- LaPt4Ge12 (Im-3): HISS density of states within about 0.4 eV of the Fermi level 0.389 states/eV per atom
- ordered In0.75Ga0.25Bi (P-43m), germanium on the gallium site, site fraction 1/4: LDA density of states within about 0.4 eV of the Fermi level 0.477 states/eV per atom
- La2Zn4SnGe3 (P-4m2): HSE06 density of states within about 0.4 eV of the Fermi level 0.314 states/eV per atom
- D022 TaAl3 (I4/mmm), Fe substituting for Al (site 1 of 2), 1 in 27: PBEsol+SOC density of states within about 0.4 eV of the Fermi level 0.293 states/eV per atom, net spin moment of the cell 3.301 μB, largest spin moment on one atom 2.606 μB, largest orbital moment on one atom, in size 0.138 μB
- LiCu2AgO4 (Pmm2): optB88-vdW+U density of states within about 0.4 eV of the Fermi level 0.410 states/eV per atom
- Y3Fe4B4C3 (I4/mmm), fluorine on the boron site (site 1 of 2), doped with 25% fluorine: r2SCAN density of states within about 0.4 eV of the Fermi level 0.470 states/eV per atom, spin polarisation near the Fermi level -38.90 %, net spin moment of the cell 10.04 μB, largest spin moment on one atom 2.846 μB
- Co3PtAl4 (P4/mmm), iridium on the cobalt site (site 3 of 3), site fraction 1/12: SOGGA density of states within about 0.4 eV of the Fermi level 0.460 states/eV per atom
- ordered Zr0.75Ti0.25Rh (P4/mmm), hafnium on the zirconium site (12-fold site), site fraction 1/12: HSE06 density of states within about 0.4 eV of the Fermi level 0.656 states/eV per atom
- Rh4Al (I4/m), tin on the aluminum site, doped with 25% tin: r2SCAN density of states within about 0.4 eV of the Fermi level 0.932 states/eV per atom
- Sr2Au3Ga6 (P31m), neutral gold-site vacancy, supercell of 33 atoms: LDA density of states within about 0.4 eV of the Fermi level 0.417 states/eV per atom
- SrMg6Ga2 (P4/mmm): PBEsol density of states within about 0.4 eV of the Fermi level 0.399 states/eV per atom
- YRh2Zn3 (P6/mmm), neutral Rh vacancy, 36-atom cell: GAM density of states within about 0.4 eV of the Fermi level 0.641 states/eV per atom
- Ag2CuTiS4 (I-42m), neutral silver-site vacancy, supercell of 40 atoms: r2SCAN+D3(BJ)-ATM (remark: doubtful: the average over energy may be far from the value at the Fermi level itself, and can even change the other way) density of states within about 0.4 eV of the Fermi level 0.589 states/eV per atom
- CoCrAs2 (100) (Pmn2_1), slab thickness = 6.9 Å: LDA density of states within about 0.4 eV of the Fermi level 1.019 states/eV per atom, spin polarisation near the Fermi level 18.30 %, largest spin moment on one atom 2.729 μB
- Y3RhZn2 (P4/mmm), neutral yttrium-site vacancy (8-fold site), supercell of 24 atoms: PBEsol density of states within about 0.4 eV of the Fermi level 0.728 states/eV per atom
- Co2CuAgAl4 (C222): LDA density of states within about 0.4 eV of the Fermi level 0.162 states/eV per atom
- ordered Hf0.4Zr0.6Se1.4Te0.6 (P1), antimony on the selenium site (site 4 of 7), site fraction 1/14: LDA density of states within about 0.4 eV of the Fermi level 0.276 states/eV per atom
- Nb4NiInC2 (P-6m2), neutral Nb interstitial, 32-atom cell: HISS density of states within about 0.4 eV of the Fermi level 0.379 states/eV per atom
- W2Fe3P (P63/mmc), S substituting for P, 1 in 6: r2SCAN density of states within about 0.4 eV of the Fermi level 0.828 states/eV per atom, spin polarisation near the Fermi level -16.47 %, net spin moment of the cell 37.67 μB, largest spin moment on one atom 2.127 μB
- SrCuAl2 (R-3m), calcium on the strontium site, site fraction 1/8: HISS density of states within about 0.4 eV of the Fermi level 0.427 states/eV per atom
- ordered MoSnSe0.5S3.5 (Pm): r2SCAN+rVV10 density of states within about 0.4 eV of the Fermi level 0.375 states/eV per atom, energy of mixing from MoSnS4 and MoSnSe4 in the Pmmn structure 1.537 meV/atom
- ZrFeCo2 (C2/m), neutral zirconium-site vacancy (20-fold site), supercell of 36 atoms: BEEF-vdW density of states within about 0.4 eV of the Fermi level 1.087 states/eV per atom, spin polarisation near the Fermi level -41.75 %, net spin moment of the cell 37.31 μB, largest spin moment on one atom 2.539 μB
- BaPd4Bi2 (P4_2/mnm), lead on the bismuth site, site fraction 1/8: r2SCAN density of states within about 0.4 eV of the Fermi level 0.531 states/eV per atom
- TiMo2TaSi4 (Pmm2), tungsten on the molybdenum site (next to 2 Mo, 6 Si and 4 Ta), site fraction 1/8: OFR2 density of states within about 0.4 eV of the Fermi level 0.474 states/eV per atom
- ZrNb3C4 (R-3m), neutral Zr vacancy, 32-atom cell: r2SCAN density of states within about 0.4 eV of the Fermi level 0.312 states/eV per atom
- Rh3Ni5 (I-4m2), neutral nickel-site vacancy (next to 6 Ni and 6 Rh), supercell of 32 atoms: r2SCAN density of states within about 0.4 eV of the Fermi level 1.099 states/eV per atom, spin polarisation near the Fermi level -46.87 %, net spin moment of the cell 28.98 μB, largest spin moment on one atom 1.028 μB
- WAs2 (C2/m), Br substituting for As (6-fold site), 12.5% Br: OFR2 density of states within about 0.4 eV of the Fermi level 0.457 states/eV per atom
- Ir2Cu3Al5 (C2/m), silver on the copper site (10-fold site), site fraction 1/12: LDA density of states within about 0.4 eV of the Fermi level 0.317 states/eV per atom
- Mn3Co8Si5 (Pm-3m), neutral Co-on-Si antisite (site 1 of 3), 32-atom cell: r2SCAN density of states within about 0.4 eV of the Fermi level 0.305 states/eV per atom, spin polarisation near the Fermi level 27.18 %, net spin moment of the cell 38.98 μB, largest spin moment on one atom 3.305 μB
- Ti2TaGe6 (C222), gallium on the germanium site (next to 5 Ge, 1 Ta and 4 Ti), site fraction 1/24: PBEsol density of states within about 0.4 eV of the Fermi level 0.374 states/eV per atom
- MgMnPt2 (P4/mmm), zinc on the manganese site, site fraction 1/8: PBEsol (remark: not the ground state) density of states within about 0.4 eV of the Fermi level 0.344 states/eV per atom, spin polarisation near the Fermi level -3.44 %, net spin moment of the cell 31.71 μB, largest spin moment on one atom 3.941 μB
- Sc4Rh7Ge6 (Im-3m), niobium on the scandium site, site fraction 1/8: HSE06 density of states within about 0.4 eV of the Fermi level 0.314 states/eV per atom